{"formula": "orthorhombic MgCdW2O6", "sg": "Pmn21", "case": "-1.2% biaxial strain in the (010) plane", "xc": "PET-OMAD-S (machine-learned potential)", "energy relative to the unstrained cell [meV/atom]": 2.435, "mean in-plane stress, positive in tension [GPa]": -3.126}
{"formula": "MgGeN2", "sg": "R-3m", "case": "+0.8% uniaxial strain along [0001]", "xc": "DFT (PBE)", "energy relative to the unstrained cell [meV/atom]": 0.727, "uniaxial stress, positive in tension [GPa]": 3.216}
{"formula": "wurtzite GaN", "sg": "P63mc", "case": "+1.5% biaxial strain in the (0001) plane", "xc": "DFT (PBE)", "energy relative to the unstrained cell [meV/atom]": 5.873, "mean in-plane stress, positive in tension [GPa]": 5.319}
{"formula": "hexagonal WS2", "sg": "P63/mmc", "case": "+1.6% biaxial strain in the (0001) plane, other dimensions held", "xc": "PET-OMAD-S+D3(BJ) (machine-learned potential)", "energy relative to the unstrained cell [meV/atom]": 8.436, "mean in-plane stress, positive in tension [GPa]": 4.944}
{"formula": "monoclinic ZrGeSi2O8", "sg": "P2/m", "case": "+1% biaxial strain in the (100) plane", "xc": "PET-OMat-S (machine-learned potential)", "energy relative to the unstrained cell [meV/atom]": 2.419, "mean in-plane stress, positive in tension [GPa]": 3.936}
{"formula": "tetragonal K2HgO2", "sg": "I4/mmm", "case": "-1% uniaxial strain along [110]", "xc": "PET-OMat-S (machine-learned potential)", "energy relative to the unstrained cell [meV/atom]": 0.262, "uniaxial stress, positive in tension [GPa]": -0.377}
{"formula": "zinc-blende InAs", "sg": "F-43m", "case": "+2.25% biaxial strain in the (110) plane, other dimensions held", "xc": "DFT (r2SCAN)", "energy relative to the unstrained cell [meV/atom]": 11.36, "mean in-plane stress, positive in tension [GPa]": 2.733}
{"formula": "orthorhombic NbW2MoSi8", "sg": "Cmmm", "case": "+3% biaxial strain in the (100) plane", "xc": "PET-OMat-S (machine-learned potential)", "energy relative to the unstrained cell [meV/atom]": 36.94, "mean in-plane stress, positive in tension [GPa]": 13.18}
{"formula": "51R-SiC", "case": "-0.75% uniaxial strain along [0001]", "xc": "MACE-MPA-0 (machine-learned potential)", "energy relative to the unstrained cell [meV/atom]": 0.997, "uniaxial stress, positive in tension [GPa]": -4.064}
{"formula": "monoclinic AlNbO4", "case": "+1.2% uniaxial strain along [100]", "xc": "revPBE", "energy relative to the unstrained cell [meV/atom]": 1.064, "uniaxial stress, positive in tension [GPa]": 2.305}
{"formula": "LaAlO3", "sg": "I4/mcm", "case": "+4.5% shear strain between [110] and [001]", "xc": "DFT (PBEsol)", "energy relative to the unstrained cell [meV/atom]": 8.540, "shear stress [GPa]": 6.278}
{"formula": "SiO2", "sg": "P6222", "case": "+0.5% uniaxial strain along [0001]", "xc": "WC", "energy relative to the unstrained cell [meV/atom]": 0.109, "uniaxial stress, positive in tension [GPa]": 0.510}
{"formula": "paraelectric LiNbO3", "case": "+3% biaxial strain in the (0001) plane", "xc": "PET-OMAD-S (machine-learned potential)", "energy relative to the unstrained cell [meV/atom]": 14.19, "mean in-plane stress, positive in tension [GPa]": 6.793}
{"formula": "YSc2N3", "sg": "C2/m", "case": "+1% biaxial strain in the (100) plane, other dimensions held", "xc": "PET-OMat-S (machine-learned potential)", "energy relative to the unstrained cell [meV/atom]": 3.380, "mean in-plane stress, positive in tension [GPa]": 4.247}
{"formula": "rhombohedral CdHgSe2", "sg": "R3m", "case": "-2% biaxial strain in the (0001) plane", "xc": "DFT-LDA", "energy relative to the unstrained cell [meV/atom]": 5.838, "mean in-plane stress, positive in tension [GPa]": -1.655}
{"formula": "tetragonal Ti2CO2", "sg": "I-4m2", "case": "+3% uniaxial strain along [100], other dimensions held", "xc": "DFT (PBEsol)", "energy relative to the unstrained cell [meV/atom]": 6.897, "uniaxial stress, positive in tension [GPa]": 5.924}
{"formula": "K2SnTe3", "sg": "Cmce", "case": "-2.25% biaxial strain in the (010) plane", "xc": "PBE+D3", "energy relative to the unstrained cell [meV/atom]": 4.312, "mean in-plane stress, positive in tension [GPa]": -0.871}
{"formula": "As4S3Se3", "case": "2D form, +1% biaxial strain in its plane", "xc": "PET-OMat-S (machine-learned potential)", "energy relative to the unstrained cell [meV/atom]": 0.900, "mean in-plane stress, positive in tension [N/m]": 0.395}
{"formula": "Na2H2OTe", "sg": "Pm", "case": "-3% uniaxial strain along [010]", "xc": "MACE-MPA-0 (machine-learned potential)", "energy relative to the unstrained cell [meV/atom]": 2.010, "uniaxial stress, positive in tension [GPa]": -1.167}
{"formula": "tetragonal LiTl3Ga3Bi", "sg": "P4mm", "case": "+3.6% shear strain between [110] and [001]", "xc": "SevenNet-0 (machine-learned potential)", "energy relative to the unstrained cell [meV/atom]": -0.716, "shear stress [GPa]": 0.080}
{"formula": "brookite TiO2", "sg": "Pbca", "case": "+5.4% shear strain between [010] and [001]", "xc": "SevenNet-l3i5+D3(BJ) (machine-learned potential)", "energy relative to the unstrained cell [meV/atom]": 6.898, "shear stress [GPa]": 3.772}
{"formula": "CuAu-ordered Ga2PAs", "sg": "P-4m2", "case": "+1.6% biaxial strain in the (001) plane, other dimensions held", "xc": "GFN1-xTB (tight binding)", "energy relative to the unstrained cell [meV/atom]": 4.967, "mean in-plane stress, positive in tension [GPa]": 2.081}
{"formula": "tetragonal SnGe3", "sg": "P-4m2", "case": "-1% uniaxial strain along [110]", "xc": "GFN1-xTB (tight binding)", "energy relative to the unstrained cell [meV/atom]": 0.464, "uniaxial stress, positive in tension [GPa]": -0.585}
{"formula": "CoAl3", "sg": "P4/mmm", "case": "+2.4% biaxial strain in the (001) plane", "xc": "PET-OMat-S (machine-learned potential)", "energy relative to the unstrained cell [meV/atom]": 12.31, "mean in-plane stress, positive in tension [GPa]": 4.368}
{"formula": "cubic In", "sg": "I-43d", "case": "-3% biaxial strain in the (001) plane", "xc": "DFT (PBEsol)", "remark": "doubtful", "energy relative to the unstrained cell [meV/atom]": 5.579}
{"formula": "Mg2WB6", "sg": "P6/mmm", "case": "+2% biaxial strain in the (0001) plane", "xc": "DFT (PBEsol)", "remark": "doubtful", "energy relative to the unstrained cell [meV/atom]": 13.43}
{"formula": "rhombohedral Sc3InAlN5", "sg": "R3m", "case": "+2.4% biaxial strain in the (0001) plane", "xc": "DFT-LDA", "energy relative to the unstrained cell [meV/atom]": 18.45, "mean in-plane stress, positive in tension [GPa]": 11.43}
{"formula": "Zn3Si2GeN6", "sg": "P31m", "case": "+1.6% uniaxial strain along [11-20]", "xc": "PET-OMat-S (machine-learned potential)", "energy relative to the unstrained cell [meV/atom]": 2.027, "uniaxial stress, positive in tension [GPa]": 3.642}
{"formula": "orthorhombic In2B2P3As", "sg": "Pmm2", "case": "-1.5% biaxial strain in the (100) plane", "xc": "PET-OMat-S (machine-learned potential)", "energy relative to the unstrained cell [meV/atom]": 2.962, "mean in-plane stress, positive in tension [GPa]": -1.881}
{"formula": "monoclinic Cd6S3Se2Te", "sg": "Cm", "case": "+1.6% uniaxial strain along [010]", "xc": "DFT (PBEsol)", "energy relative to the unstrained cell [meV/atom]": 0.879, "uniaxial stress, positive in tension [GPa]": 0.716}
{"formula": "Cu3TaTe3Se", "sg": "R3m", "case": "+2.4% biaxial strain in the (10-10) plane", "xc": "PET-OMat-S+D3(BJ) (machine-learned potential)", "energy relative to the unstrained cell [meV/atom]": 5.842, "mean in-plane stress, positive in tension [GPa]": 1.510}
{"formula": "trigonal BaCd2CSe", "sg": "P3m1", "case": "-1% biaxial strain in the (0001) plane", "xc": "PET-MAD-S 1.6+D3(BJ) (machine-learned potential)", "energy relative to the unstrained cell [meV/atom]": 1.378, "mean in-plane stress, positive in tension [GPa]": -0.958}